Computed values

compound & symmetry & system & method & density of states N(E) averaged over approximately E$_F$ ± 0.4 eV [states/eV per atom] \\
\hline
Sc3Cu2Zn & P-3m1 & neutral Sc vacancy (next to 4 Cu and 4 Zn), 36-atom cell & DFT (r2SCAN) & 0.778 \\